Computed values

We ran PBEsol on Mn2NiLiSb2 (R3m) and found that its D<sub>calc</sub> is 6.698 g/cc, its mean nearest-neighbour distance is 2.531 Å, its length of lattice vector a is 4.186 Å, its lattice parameter c is 20.54 Å and its Li-site bond length averaged over the 8 nearest neighbours is 2.590 Å.
In the lab, ZnS (P63mc) shows a band gap of 3.85 eV (4H). When 4H-ZnS (P63mc starting geometry) is calculated with PBEsol+U, the theoretical minimum direct band gap is 2.232 eV.
When AlNi3 (Pm-3m) is measured, the saturation moment per atom is 0.0563 μB (magnetization measurement). We ran r2SCAN on γ′-AlNi<sub>3</sub> (No. 221) and found that its net magnetic moment μ is 0.22 μB/atom.
When InAlO3 (P63/mmc) (+2% biaxial strain in the (0001) plane) is calculated with PBEsol, the theoretical minimum direct band gap is 2.443 eV.
When ordered Zr<sub>0.5</sub>Ti<sub>0.5</sub>O<sub>2</sub> (No. 65) (-1% isotropic strain within the (001) plane) is calculated with PBE, the maximum first-shell bond length around titanium is 2.012 Å and the lattice strain Δd/d<sub>0</sub> of the (001) planes is 0.684 %.
We ran PBE on MnCoGeSi11 (P21) and found that its ΔE<sub>f</sub> is 0.12 eV per atom.
We ran PBE on PtCs<sub>2</sub>Br<sub>6</sub> (No. 225) and found that its conduction-band effective mass is 0.70 m0.
We ran PBE on HoFe4Si2 (Pmn2_1, No. 31) and found that its length of lattice vector a is 3.751 Å, its unit-cell parameter b is 7.148 Å and its lattice parameter c is 7.022 Å.